DFT results

When CsLuScF<sub>7</sub> (cesium lutetium scandium fluoride) in Amm2 is calculated with DFT-LDA (remark: doubtful: it includes the strain energy of another functional's geometry), the alloy formation enthalpy from the Cmmm parent compounds CsSc<sub>2</sub>F<sub>7</sub> and CsLu<sub>2</sub>F<sub>7</sub> is 7.911 meV/atom.